First-principles data

gas-phase reaction ScCp2(OMe) → ScCp2 + OMe; a collision-limit estimate on ωB97M(2)//PBE0-D3(BJ) (remark: not checked against measurements); log10 of the upper-bound first-order rate constant (s⁻¹) in the high-pressure limit at 200 °C -30.4; log10 of the upper-bound first-order rate constant (s⁻¹) in the high-pressure limit at 300 °C -21.8; log10 of the upper-bound first-order rate constant (s⁻¹) in the high-pressure limit at 400 °C -15.7
gas-phase reaction GeCl(NH2)3 → Ge(NH2)3 + Cl; a collision-limit estimate on ωB97M-V//PBE0-D3(BJ) (remark: not checked against measurements); log10 of the upper-bound first-order rate constant (s⁻¹) in the high-pressure limit at 200 °C -28.9; log10 of the upper-bound first-order rate constant (s⁻¹) in the high-pressure limit at 300 °C -20.9; log10 of the upper-bound first-order rate constant (s⁻¹) in the high-pressure limit at 400 °C -15.3
gas-phase reaction LaPhCl2 → LaCl2 + Ph; a collision-limit estimate on ωB97M-V//PBE0-D3(BJ) (remark: not checked against measurements); log10 of the upper-bound first-order rate constant (s⁻¹) in the high-pressure limit at 200 °C -19.1; log10 of the upper-bound first-order rate constant (s⁻¹) in the high-pressure limit at 300 °C -12.5; log10 of the upper-bound first-order rate constant (s⁻¹) in the high-pressure limit at 400 °C -7.8
gas-phase reaction Mo(NtBu)2I2 → Mo(NtBu)2I + I; a collision-limit estimate on ωB97M(2)//PBE0-D3(BJ) (remark: not checked against measurements); log10 of the upper-bound first-order rate constant (s⁻¹) in the high-pressure limit at 200 °C -15.7; log10 of the upper-bound first-order rate constant (s⁻¹) in the high-pressure limit at 300 °C -9.9; log10 of the upper-bound first-order rate constant (s⁻¹) in the high-pressure limit at 400 °C -5.8
gas-phase reaction BiMe2(NH2) → BiMe2 + NH2; a collision-limit estimate on ωB97M-V//PBE0-D3(BJ) (remark: not checked against measurements); log10 of the upper-bound first-order rate constant (s⁻¹) in the high-pressure limit at 200 °C -8.0; log10 of the upper-bound first-order rate constant (s⁻¹) in the high-pressure limit at 300 °C -3.6; log10 of the upper-bound first-order rate constant (s⁻¹) in the high-pressure limit at 400 °C -0.5
gas-phase reaction PH2(NH2) → PH2 + NH2; a collision-limit estimate on ωB97M-V//PBE0-D3(BJ) (remark: not checked against measurements); log10 of the upper-bound first-order rate constant (s⁻¹) in the high-pressure limit at 200 °C -18.0; log10 of the upper-bound first-order rate constant (s⁻¹) in the high-pressure limit at 300 °C -11.8; log10 of the upper-bound first-order rate constant (s⁻¹) in the high-pressure limit at 400 °C -7.4
gas-phase reaction TeCl(SMe) → TeCl + SMe; a collision-limit estimate on r²SCAN-D4//PBE0-D3(BJ) (remark: not checked against measurements; spin-orbit coupling is treated only roughly); log10 of the upper-bound first-order rate constant (s⁻¹) in the high-pressure limit at 200 °C -6.5; log10 of the upper-bound first-order rate constant (s⁻¹) in the high-pressure limit at 300 °C -2.4; log10 of the upper-bound first-order rate constant (s⁻¹) in the high-pressure limit at 400 °C 0.5
gas-phase reaction GaF → Ga + F; a collision-limit estimate on ωB97M-V//PBE0-D3(BJ) (remark: not checked against measurements); log10 of the upper-bound first-order rate constant (s⁻¹) in the high-pressure limit at 200 °C -48.6; log10 of the upper-bound first-order rate constant (s⁻¹) in the high-pressure limit at 300 °C -37.4; log10 of the upper-bound first-order rate constant (s⁻¹) in the high-pressure limit at 400 °C -29.6
the gas-phase reaction TiCl3(Me-amd) → TiCl2(Me-amd) + Cl, Me-amd: N,N'-dimethylacetamidinato; a collision-limit estimate on ωB97M-V//PBE0-D3(BJ) (remark: not checked against measurements); log10 of the upper-bound first-order rate constant (s⁻¹) in the high-pressure limit at 200 °C -17.1; log10 of the upper-bound first-order rate constant (s⁻¹) in the high-pressure limit at 300 °C -11.3; log10 of the upper-bound first-order rate constant (s⁻¹) in the high-pressure limit at 400 °C -7.1
gas-phase reaction Os(CO)4 → Os(CO)3 + CO; a collision-limit estimate on ωB97M(2)//PBE0-D3(BJ) (remark: not checked against measurements); log10 of the upper-bound first-order rate constant (s⁻¹) in the high-pressure limit at 200 °C -3.6; log10 of the upper-bound first-order rate constant (s⁻¹) in the high-pressure limit at 300 °C 0.2; log10 of the upper-bound first-order rate constant (s⁻¹) in the high-pressure limit at 400 °C 2.9
the gas-phase reaction SnH3(hmds) → SnH3 + hmds, hmds: bis(trimethylsilyl)amido; a collision-limit estimate on r²SCAN-D4//PBE0-D3(BJ) (remark: not checked against measurements); log10 of the upper-bound first-order rate constant (s⁻¹) in the high-pressure limit at 200 °C -14.1; log10 of the upper-bound first-order rate constant (s⁻¹) in the high-pressure limit at 300 °C -8.3; log10 of the upper-bound first-order rate constant (s⁻¹) in the high-pressure limit at 400 °C -4.2
the gas-phase reaction [Sn(OMe)4]2 → 2 Sn(OMe)4; a collision-limit estimate on ωB97M-V//PBE0-D3(BJ) (remark: not checked against measurements); log10 of the upper-bound first-order rate constant (s⁻¹) in the high-pressure limit at 200 °C 3.7; log10 of the upper-bound first-order rate constant (s⁻¹) in the high-pressure limit at 300 °C 6.6; log10 of the upper-bound first-order rate constant (s⁻¹) in the high-pressure limit at 400 °C 8.5
the gas-phase reaction HfCl3(Me-amd) → HfCl2(Me-amd) + Cl, Me-amd: N,N'-dimethylacetamidinato; a collision-limit estimate on PBE0-D3(BJ) (remark: not checked against measurements); log10 of the upper-bound first-order rate constant (s⁻¹) in the high-pressure limit at 200 °C -38.4; log10 of the upper-bound first-order rate constant (s⁻¹) in the high-pressure limit at 300 °C -28.9; log10 of the upper-bound first-order rate constant (s⁻¹) in the high-pressure limit at 400 °C -22.2
gas-phase reaction TeMe(NEt2) → TeMe + NEt2; a collision-limit estimate on ωB97M(2)//PBE0-D3(BJ) (remark: not checked against measurements; spin-orbit coupling is treated only roughly); log10 of the upper-bound first-order rate constant (s⁻¹) in the high-pressure limit at 200 °C -0.3; log10 of the upper-bound first-order rate constant (s⁻¹) in the high-pressure limit at 300 °C 3.0; log10 of the upper-bound first-order rate constant (s⁻¹) in the high-pressure limit at 400 °C 5.4
gas-phase reaction Ge(CH2tBu)Cl3 → GeCl3 + CH2tBu; a collision-limit estimate on ωB97M(2)//PBE0-D3(BJ) (remark: not checked against measurements); log10 of the upper-bound first-order rate constant (s⁻¹) in the high-pressure limit at 200 °C -16.2; log10 of the upper-bound first-order rate constant (s⁻¹) in the high-pressure limit at 300 °C -9.8; log10 of the upper-bound first-order rate constant (s⁻¹) in the high-pressure limit at 400 °C -5.3
gas-phase reaction YCp2Ph → YCp2 + Ph; a collision-limit estimate on r²SCAN-D4//PBE0-D3(BJ) (remark: not checked against measurements); log10 of the upper-bound first-order rate constant (s⁻¹) in the high-pressure limit at 200 °C -16.4; log10 of the upper-bound first-order rate constant (s⁻¹) in the high-pressure limit at 300 °C -10.2; log10 of the upper-bound first-order rate constant (s⁻¹) in the high-pressure limit at 400 °C -5.8
gas-phase reaction SnCl(OH)3 → Sn(OH)3 + Cl; a collision-limit estimate on PBE0-D3(BJ) (remark: not checked against measurements); log10 of the upper-bound first-order rate constant (s⁻¹) in the high-pressure limit at 200 °C -23.1; log10 of the upper-bound first-order rate constant (s⁻¹) in the high-pressure limit at 300 °C -16.2; log10 of the upper-bound first-order rate constant (s⁻¹) in the high-pressure limit at 400 °C -11.4
gas-phase reaction BH2Me → BHMe + H; a collision-limit estimate on ωB97M(2)//PBE0-D3(BJ) (remark: not checked against measurements); log10 of the upper-bound first-order rate constant (s⁻¹) in the high-pressure limit at 200 °C -31.5; log10 of the upper-bound first-order rate constant (s⁻¹) in the high-pressure limit at 300 °C -23.1; log10 of the upper-bound first-order rate constant (s⁻¹) in the high-pressure limit at 400 °C -17.2
gas-phase reaction BiCl2(SMe) → BiCl2 + SMe; a collision-limit estimate on CCSD(T)//PBE0-D3(BJ) (remark: not checked against measurements); log10 of the upper-bound first-order rate constant (s⁻¹) in the high-pressure limit at 200 °C -5.2; log10 of the upper-bound first-order rate constant (s⁻¹) in the high-pressure limit at 300 °C -1.1; log10 of the upper-bound first-order rate constant (s⁻¹) in the high-pressure limit at 400 °C 1.8
gas-phase reaction SiCl3(hfac) → SiCl3 + hfac, hfac: hexafluoroacetylacetonato; a collision-limit estimate on ωB97M(2)//PBE0-D3(BJ) (remark: not checked against measurements); log10 of the upper-bound first-order rate constant (s⁻¹) in the high-pressure limit at 200 °C -25.4; log10 of the upper-bound first-order rate constant (s⁻¹) in the high-pressure limit at 300 °C -17.3; log10 of the upper-bound first-order rate constant (s⁻¹) in the high-pressure limit at 400 °C -11.6
gas-phase reaction SeH(iPr) → SeH + iPr; a collision-limit estimate on ωB97M-V//PBE0-D3(BJ) (remark: not checked against measurements); log10 of the upper-bound first-order rate constant (s⁻¹) in the high-pressure limit at 200 °C -9.4; log10 of the upper-bound first-order rate constant (s⁻¹) in the high-pressure limit at 300 °C -4.7; log10 of the upper-bound first-order rate constant (s⁻¹) in the high-pressure limit at 400 °C -1.4
gas-phase reaction ZnCl(NEtMe) → Zn(NEtMe) + Cl; a collision-limit estimate on CCSD(T)//PBE0-D3(BJ) (remark: not checked against measurements); log10 of the upper-bound first-order rate constant (s⁻¹) in the high-pressure limit at 200 °C -32.9; log10 of the upper-bound first-order rate constant (s⁻¹) in the high-pressure limit at 300 °C -24.2; log10 of the upper-bound first-order rate constant (s⁻¹) in the high-pressure limit at 400 °C -18.0
gas-phase reaction VCl3(NMe2) → VCl3 + NMe2; a collision-limit estimate on PBE0-D3(BJ) (remark: not checked against measurements); log10 of the upper-bound first-order rate constant (s⁻¹) in the high-pressure limit at 200 °C -9.0; log10 of the upper-bound first-order rate constant (s⁻¹) in the high-pressure limit at 300 °C -4.1; log10 of the upper-bound first-order rate constant (s⁻¹) in the high-pressure limit at 400 °C -0.7
the gas-phase reaction Te(iBu)2 → Te(iBu) + iBu; a collision-limit estimate on ωB97M(2)//PBE0-D3(BJ) (remark: not checked against measurements); log10 of the upper-bound first-order rate constant (s⁻¹) in the high-pressure limit at 200 °C -4.8; log10 of the upper-bound first-order rate constant (s⁻¹) in the high-pressure limit at 300 °C -0.4; log10 of the upper-bound first-order rate constant (s⁻¹) in the high-pressure limit at 400 °C 2.7